| formula | system | method | remark | O K-edge absorption onset at a cross section of 0.25 Mb [eV] | intensity-weighted mean energy of the O K-edge absorption (528–548 eV) [eV] | O K-edge NEXAFS peak position (1st of 3) [eV] | absorption peak position E_peak at the O K edge (peak 2 of 3) [eV] | oxygen K-edge NEXAFS peak position (3rd peak out of 3) [eV] |
|---|---|---|---|---|---|---|---|---|
| non-crystalline InGaZnO₄ | O atom (neighbours Ga at 1.87 Å (which has 4 O), Zn at 1.94 Å (5 O), Zn at 2.07 Å (4 O)), melt-quench model no. 5, without defects, 1 eV smearing, energy calibration from the experimental ZnO peak position | r2SCAN with a full core hole | such values missed their lab check; a learned potential made the glass | 531.84 | 538.68 | 534.2 | 541.1 | 545.1 |